Calculations on an O atom (bonded to 1 In and 2 Ga; 2.43 Å from the defect) at interstitial H (charge -1; as H on metal; nearest metals Zn at 1.5 Å, Ga at 2.1 Å, In at 3.3 Å, Zn at 3.4 Å and Ga at 3.5 Å) in amorphous 1:2:1 indium-gallium-zinc oxide with HSE06 on r2SCAN geometries (remark: such values missed their lab check; a learned potential made the glass; usually not the lowest form at this charge; includes a lasting rearrangement of the glass) yield a quadrupole coupling C_Q of ¹⁷O of 5.94 MHz.
Calculations on adsorbed atomic S on the (111) surface of Cu (Fm-3m) (unreconstructed, with the B step (close-packed, with a triangular microfacet), on the vicinal (332) surface with terraces 11.7 Å wide, one S per 7.6 Å of step, with S in the terrace's middle, in an hcp hollow, bonded to 3 Cu of the terrace) with RPBE on rescaled PBEsol geometries (remark: not checked against measurements) yield an energy relative to its best terrace site of 0.03 eV.
Calculations on the reaction SiH2Cl2(g) → SiH2Cl* + Cl* (dissociative adsorption) at the two atoms of one dimer (bare Ge and bare Ge) on H-terminated Si0.75Ge0.25(001)-(2×1) apart from the reaction site, pseudomorphically strained to Si (−1.0%) (in-plane supercell area 2.36 nm²) with HSE06-D3(BJ)//r2SCAN+rVV10 with a ωB97M-V cluster correction (remark: not checked against measurements; one random arrangement of the alloy) yield an adsorption energy before reaction (negative if bound) of -0.53 eV and a reaction energy (from the separated reactants to the product) of -1.74 eV.
Calculations on the reaction Rh(C2H4)2Cp(g) + 5/4 CH3CH2OH(g) → Rh(s) + 5/4 CH2CO(g) + 9/2 C2H4(g) with r2SCAN+rVV10//rev-vdW-DF2 (remark: this method missed its lab check, putting depositions too far uphill) yield an electronic reaction energy of 3.32 eV, a reaction free energy with each gas at 1 bar (200 °C) of 0.21 eV, a reaction free energy with each gas at 1 bar (300 °C) of -0.36 eV and a reaction free energy with each gas at 1 bar (400 °C) of -0.92 eV.
Calculations on oxygen in an interstitial position complexed with a germanium dopant on a silicon site in β-trisilicon tetranitride (P6_3/m, No. 176) (charge 0, atom: O with 1 N at 1.51 Å and 1 Si at 1.82 Å, part of the defect) with r2SCAN ΔSCF (remark: such values missed their lab check) yield a core-level O 1s binding-energy shift (relative to O on N's site at charge +1) of -2.59 eV, an initial-state part of the O 1s shift (relative to O on N's site at charge +1) of -2.33 eV and a final-state (screening) part of the O 1s shift (relative to O on N's site at charge +1) of -0.26 eV.
Calculations on a rutile-based superlattice of TiO2 and GeO2 layered parallel to the (110) plane (alternating 2 and 1 cation planes, zero stress) with HSE06 on r2SCAN+rVV10 geometries (remark: not checked against measurements) yield an energy relative to 0.667 rutile TiO2 + 0.333 rutile GeO2 of 32.5 meV per formula unit.
Calculations on gaseous MoO2(OMe)2 (name: dimethoxodioxomolybdenum) with ωB97M-V//ωB97X-D3(BJ) yield a Mo 4d share of the extra electron's orbital in the relaxed anion of 64 %, a O 2p share of the extra electron's orbital in the relaxed anion of 24 %, a share of the extra electron's orbital in the relaxed anion that lies outside the free atoms' occupied shells of 5 % and a root-mean-square radius of the extra electron's orbital in the relaxed anion of 1.5 Å.
With HSE06 hybrid DFT, we obtain for wz-Al0.75Sc0.25N:Zn,Hf with 2.08% Zn and 2.08% Hf as percentages of all cation sites (0 GPa, Al34Sc12HfZnN48 quasirandom supercell, single configuration) (remark: this method missed its lab check) a theoretical band gap (counting any defect levels) of 4.61 eV.
Calculations on the Zn⁺ + SiH3 + 2e⁻ product channel in the electron ionization of gas-phase Zn(SiH3) with PBE0-D3(BJ)//ωB97X-D3(BJ) (remark: not checked against measurements) yield a thermochemical threshold energy at 0 K of 9.98 eV.
With DFT-LDA, we obtain for GaN, layered hexagonal, buckling suppressed by constraint, Lu dopant on 16.7% of cation sites (epitaxially strained to the (0001) plane of the wurtzite phase at 0% biaxial strain, single Ga40Lu8N48 SQS) (remark: not checked against measurements) an energy relative to the wurtzite film of 452.6 meV per formula unit.
With r2SCAN+rVV10, we obtain for F on freestanding ML-MoSe2 (adsorbate density 0.66 nm^-2) a shortest bond from adsorbate F to surface Se of 1.98 Å.
Calculations on a niobium dopant on a tungsten site complexed with a nitrogen dopant on a selenium site in 2H-tungsten(IV) selenide (2H polytype, at the measured lattice, charge 0, Cs symmetry, local vibrational mode: the 2nd highest of 3, mainly a stretch of Nb-N) with r2SCAN meta-GGA yield a harmonic wavenumber of 587 cm-1 and a harmonic wavenumber (¹⁵N in place of ¹⁴N at the defect's N) of 569 cm-1.
Calculations on wurtzite Al0.67Sc0.33N alloyed with Ga at 16.7% of the cation sites ((0001) film, +1% biaxial strain, Al24Sc16Ga8N48 SQS cell, homogeneous polarization switching via the h-BN-like structure) with DFT-LDA yield a spontaneous polarization (half the charge switched along c) of 104.8 μC/cm².
With PBEsol (partly with r2SCAN force constants) + T-matrix and Boltzmann transport, we obtain for a silicon dopant on a nitrogen site in c-boron nitride (1 × 10^20 defects per cm^3, each with charge +2 and 3 unpaired electrons, no phonon scattering by free carriers) (remark: the same calculation in r2SCAN missed its lab check on dopants that give free carriers; the defect's scattering is probably a little low; leaves out scattering by the defect's spin or reorientation; from a small supercell, whose images affect the defect strongly) a mean phonon-defect scattering rate (3 THz) of 0.16 ns⁻¹, a mean phonon-defect scattering rate (4 THz) of 0.53 ns⁻¹, a mean phonon-defect scattering rate (6 THz) of 3.8 ns⁻¹, a mean phonon-defect scattering rate (8 THz) of 39 ns⁻¹, a mean phonon-defect scattering rate (12 THz) of 100 ns⁻¹ and a mean phonon-defect scattering rate (16 THz) of 140 ns⁻¹.
Calculations on the process e⁻ + Sn(NH2)2 → Sn(NH2)⁻ + NH2 (DEA, gas phase) with ωB97M-V//ωB97X-D3(BJ) (remark: not checked against measurements) yield a thermochemical threshold energy at 0 K of 2.70 eV.
With r2SCAN meta-GGA, we obtain for an O atom (bonded to 3 Ga at 1.90 to 2.09 Å) in amorphous Ga2O3 (defect-free, quenched sample 4) (remark: such values missed their lab check; a learned potential made the glass) a quadrupole coupling C_Q of ¹⁷O of 4.82 MHz and a field-gradient asymmetry η of 0.31.